Simulation summary

When Ti₄PdZn₅ in P4/mmm is calculated with DFT-r2SCAN, the worst-axis resistivity scaling figure of merit ρ_0 × λ is 77.5 ×10⁻¹⁶ Ω m².
When CaRh2Al9 in P6/mmm is calculated with DFT-r2SCAN, the 450 nm reflectance is 63 %, the 550 nm reflectance is 60 %, the 633 nm reflectance is 56 % and the 650 nm reflectance is 55 %.
When Y4BiSb2As in P2/m is calculated with r2SCAN+rVV10, the mean Y Bader volume is 16.7 Å³, the mean Bi Bader volume is 42.1 Å³, the mean Sb Bader volume is 41.8 Å³ and the mean As Bader volume is 36.7 Å³.
When K₆Fe₂O₅ in Cm is calculated with r2SCAN+U shifted to the HSE06 gap, the refractive index along the b axis at 589 nm is 1.80, the principal refractive index at 589 nm (40° from a) is 1.83 and the principal refractive index at 589 nm (axis inclined 38° to c) is 1.87.